polar Pca2₁ phase of Hf₀.₅Zr₀.₅O₂ with 6.25 cat.% Lu and compensating vacancies on 1.56% of O sites, cell relaxed to zero stress, single Hf₁₅Zr₁₅Lu₂O₆₃ SQS, all units switched together via the tetragonal structure; r2SCAN+rVV10 (remark: not checked against measurements); polarization switching barrier: 45.6 meV per formula unit; relative energy of the reversed state (initial state = 0, dopants not redistributed): 10.8 meV per formula unit; half the switched polarization along c: 49.3 μC/cm²
polar orthorhombic (Pca21) Hf0.5Zr0.5O2 with Y on 6.25% of the cation sites and compensating vacancies on 1.56% of the O sites, (111) film at -2% biaxial strain, one quasi-random Hf15Zr15Y2O63 cell, uniform polarization reversal with oxygen crossing the cation planes, through Pbcm; r2SCAN+rVV10 (remark: not checked against measurements); polarization switching barrier: 133.3 meV per formula unit; relative energy of the reversed state (initial state = 0, dopants not redistributed): 9.3 meV per formula unit; half the switched polarization along c: 65.3 μC/cm²; out-of-plane spontaneous polarization: 38.9 μC/cm²
polar Pca2₁ phase of HfO₂ with 3.12 cat.% Mg and compensating vacancies on 1.56% of O sites, film orientation (001), -2% biaxial strain, single quasi-random Hf₃₁MgO₆₃ supercell, lowest unconstrained path located for switching 32 formula units; DFT-LDA (remark: not checked against measurements; the path passes a structure below both polar states); polarization switching barrier: 31.4 meV per formula unit
polar orthorhombic (Pca21) ZrO2 with Al on 6.25% of the cation sites and compensating vacancies on 1.56% of the O sites, (001) film at -3% biaxial strain, one quasi-random Zr30Al2O63 cell, lowest unconstrained path found for polarization reversal in 32 formula units; r2SCAN+rVV10 (remark: not checked against measurements); polarization switching barrier: 31.7 meV per formula unit
wz-GaN with Si and compensating vacancies on 18.8% and 6.25% of the cation lattice sites, respectively, zero stress, single Ga₃₆Si₉N₄₈ SQS, homogeneous polarization switching via the nonpolar h-BN-like phase; r2SCAN meta-GGA (remark: not checked against measurements); polarization switching barrier: 428.4 meV per formula unit; relative energy of the reversed state (initial state = 0, dopants not redistributed): 9.8 meV per formula unit; half the switched polarization along c: 138.5 μC/cm²
Sc-doped wurtzite AlN with Sc on 50% of cation sites, ε = +1% (biaxial), (0001) film, Al₂₄Sc₂₄N₄₈ SQS supercell, collective wurtzite-to-wurtzite inversion via the layered-hexagonal geometry; r2SCAN meta-GGA (remark: not checked against measurements); polarization switching barrier: 59.7 meV per formula unit; relative energy of the reversed state (initial state = 0, dopants not redistributed): 1.9 meV per formula unit
Ca-doped wurtzite ZnO with Ca on 8.33% of cation sites, zero stress, single Zn₄₄Ca₄O₄₈ SQS, homogeneous polarization switching via the nonpolar h-BN-like phase; DFT-LDA (remark: not checked against measurements); polarization switching barrier: 104.5 meV per formula unit; relative energy of the reversed state (initial state = 0, dopants not redistributed): 0.0 meV per formula unit; half the switched polarization along c: 83.7 μC/cm²
polar Pca2₁ phase of Hf₀.₅Zr₀.₅O₂ with 3.12 cat.% Ca and compensating vacancies on 1.56% of O sites, (111) layer under equibiaxial strain of -1%, one Zr₁₆Hf₁₅CaO₆₃ special quasi-random cell, domain-wall-free polarization reversal through the tetragonal phase; HSE06 on r2SCAN+rVV10 geometries (remark: not checked against measurements); polarization switching barrier: 51.0 meV per formula unit
polar orthorhombic (Pca21) ZrO2, (001) film at -3% biaxial strain, uniform polarization reversal with the polar and spacer layers swapping roles; HSE06 on r2SCAN+rVV10 geometries (remark: not checked against measurements); polarization switching barrier: 43.8 meV per formula unit
wurtzite AlN with Mg on 16.7% of the cation sites and Si on 16.7% of the cation sites, stress-free, one quasi-random Al32Mg8Si8N48 cell, lowest unconstrained path found for polarization reversal in 48 formula units; HSE06 on r2SCAN+rVV10 geometries (remark: not checked against measurements); polarization switching barrier: 79.9 meV per formula unit
(Ca, Hf)-codoped w-AlN with Ca on 4.17% and Hf on 4.17% of cation sites, zero stress, single Al₄₄Ca₂Hf₂N₄₈ SQS, homogeneous polarization switching via the nonpolar h-BN-like phase; HSE06 on r2SCAN+rVV10 geometries (remark: not checked against measurements); polarization switching barrier: 200.3 meV per formula unit
wurtzite AlN with Zn on 6.25% of the cation sites and W on 2.08% of the cation sites, stress-free, one quasi-random Al44Zn3WN48 cell, uniform polarization reversal through the layered hexagonal structure; r2SCAN+rVV10 (remark: not checked against measurements); polarization switching barrier: 207.7 meV per formula unit; relative energy of the reversed state (initial state = 0, dopants not redistributed): -5.7 meV per formula unit; half the switched polarization along c: 133.2 μC/cm²
B-doped wurtzite AlN with B on 4.17% of cation sites, film orientation (0001), +2% biaxial strain, single quasi-random Al₄₆B₂N₄₈ supercell, lowest unconstrained path located for switching 48 formula units; r2SCAN meta-GGA (remark: not checked against measurements); polarization switching barrier: 76.5 meV per formula unit
polar Pca2₁ phase of ZrO₂ with 3.12 cat.% Sr and compensating vacancies on 1.56% of O sites, (001) layer under equibiaxial strain of 0%, one Zr₃₁SrO₆₃ special quasi-random cell, domain-wall-free polarization reversal through the tetragonal phase; r2SCAN+rVV10 (remark: not checked against measurements); polarization switching barrier: 38.9 meV per formula unit; relative energy of the reversed state (initial state = 0, dopants not redistributed): 25.7 meV per formula unit; half the switched polarization along c: 48.1 μC/cm²
Ti-doped polar orthorhombic Hf₀.₅Zr₀.₅O₂ (Pca2₁) with Ti on 6.25% of cation sites, (001)-oriented film at -1% epitaxial strain, biaxial, one Hf₁₅Zr₁₅Ti₂O₆₄ special quasirandom structure, uniform switching through the Pbcm phase, oxygen ions passing through the cation planes; HSE06 on r2SCAN+rVV10 geometries (remark: not checked against measurements); polarization switching barrier: 158.1 meV per formula unit
polar orthorhombic (Pca21) Hf0.5Zr0.5O2 with Mg on 3.12% of the cation sites and compensating vacancies on 1.56% of the O sites, (111) film at -3% biaxial strain, one quasi-random Zr16Hf15MgO63 cell, uniform polarization reversal with the polar and spacer layers swapping roles; r2SCAN meta-GGA (remark: not checked against measurements); polarization switching barrier: 30.9 meV per formula unit; relative energy of the reversed state (initial state = 0, dopants not redistributed): 28.7 meV per formula unit; half the switched polarization along c: 50.0 μC/cm²
Sr-doped wurtzite ZnO with Sr on 8.33% of cation sites, zero stress, single Zn₄₄Sr₄O₄₈ SQS, homogeneous polarization switching via the nonpolar h-BN-like phase; r2SCAN meta-GGA (remark: not checked against measurements); polarization switching barrier: 127.7 meV per formula unit; relative energy of the reversed state (initial state = 0, dopants not redistributed): 0.4 meV per formula unit; half the switched polarization along c: 79.8 μC/cm²
yttrium- and cerium-doped Pca2_1 ZrO₂ with the two dopants on 6.25% and 3.12% of the cation sites respectively and 1.56% of the O sites vacant for charge compensation, no applied stress, one quasirandom Zr₂₉Y₂CeO₆₃ supercell, lowest-energy route found for polarity inversion of 32 f.u., path unconstrained; DFT (PBEsol) (remark: not checked against measurements); polarization switching barrier: 26.7 meV per formula unit
wurtzite Zn₀.₆₇Mg₀.₃₃O doped with Na on 4.17% of cation sites and charge-compensated by vacancies on 2.08% of the O sites, zero stress, single Zn₃₀Mg₁₆Na₂O₄₇ SQS, homogeneous polarization switching via the nonpolar h-BN-like phase; r2SCAN meta-GGA (remark: not checked against measurements); polarization switching barrier: 48.1 meV per formula unit; relative energy of the reversed state (initial state = 0, dopants not redistributed): 4.5 meV per formula unit; half the switched polarization along c: 77.0 μC/cm²
wurtzite AlN doped with Zn on 12.5% of cation sites and charge-compensated by vacancies on 4.17% of the N sites, zero stress, single Al₄₂Zn₆N₄₆ SQS, homogeneous polarization switching via the nonpolar h-BN-like phase; DFT-LDA (remark: not checked against measurements); polarization switching barrier: 178.6 meV per formula unit; relative energy of the reversed state (initial state = 0, dopants not redistributed): 20.0 meV per formula unit
polar orthorhombic Hf₀.₅Zr₀.₅O₂ (space group Pca2₁), biaxially strained (-2%) (001) film, single Hf₁₆Zr₁₆O₆₄ SQS, coherent polarization reversal by exchange of the polar and nonpolar spacer layers; r2SCAN+rVV10 (remark: not checked against measurements); polarization switching barrier: 66.2 meV per formula unit; half the switched polarization along c: 60.5 μC/cm²
In-doped wurtzite GaN with In on 33.3% of cation sites, ε = +2% (biaxial), (0001) film, Ga₃₂In₁₆N₄₈ SQS supercell, collective wurtzite-to-wurtzite inversion via the layered-hexagonal geometry; HSE06 on r2SCAN+rVV10 geometries (remark: not checked against measurements); polarization switching barrier: 433.0 meV per formula unit
Y-doped wurtzite Al₀.₆₇Sc₀.₃₃N with Y on 8.33% of cation sites, no applied stress, one quasirandom Al₂₈Sc₁₆Y₄N₄₈ supercell, lowest-energy route found for polarity inversion of 48 f.u., path unconstrained; r2SCAN meta-GGA (remark: not checked against measurements); polarization switching barrier: 62.3 meV per formula unit
w-AlN with 12.5% O on the anion sublattice and 4.17% compensating vacancies on the cation sublattice, Al₄₆N₄₂O₆ cell at zero stress, most favorable ferroelectric switching path found without constraints in 48 formula units; r2SCAN+rVV10 (remark: not checked against measurements); polarization switching barrier: 79.7 meV per formula unit